Simulation summary

Crystal, Symmetry, Case, Functional, Remark, Result
LaRu, "Pm3̄m, No. 221", lattice parameters set to YRu values, HSE06, -, "near-Fermi-level density of states (DOS, window half-width ≈ 0.2 eV) 0.517 states/eV per atom; Fermi velocity averaged over the Fermi surface 8.064 10⁵ m/s"
AgNi₄Sn, "F4̄3m, No. 216", lattice parameters set to AgCu₄Sn values, HSE06, -, "near-Fermi-level density of states (DOS, window half-width ≈ 0.2 eV) 0.674 states/eV per atom"
Ta₃MoC₄, "Pmmm, No. 47", -, r2SCAN+SOC, -, "near-Fermi-level density of states (DOS, window half-width ≈ 0.2 eV) 0.384 states/eV per atom"
CuMn₂SnO₆, "R3, No. 146", -, GGA-PBEsol, -, "near-Fermi-level density of states (DOS, window half-width ≈ 0.2 eV) 0.303 states/eV per atom; near-E_F spin polarization 98.34 %; largest single-site spin moment (m_max) 3.202 μB"
YMo₂Al₄, "I4/mmm, No. 139", -, LDA, -, "near-Fermi-level density of states (DOS, window half-width ≈ 0.2 eV) 0.498 states/eV per atom"
MoC, "Cmcm, No. 63", 8 GPa, HSE06, -, "near-Fermi-level density of states (DOS, window half-width ≈ 0.2 eV) 0.365 states/eV per atom; Fermi velocity averaged over the Fermi surface 7.472 10⁵ m/s"
Si2GeSn, P3m1, -, vdW-DF3-opt1, -, "near-Fermi-level density of states (DOS, window half-width ≈ 0.2 eV) 0.040 states/eV per atom"
FeIr7, Fm-3m, -, r2SCAN+rVV10, not the ground state, "near-Fermi-level density of states (DOS, window half-width ≈ 0.2 eV) 0.758 states/eV per atom; near-E_F spin polarization 2.74 %; largest single-site spin moment (m_max) 3.478 μB"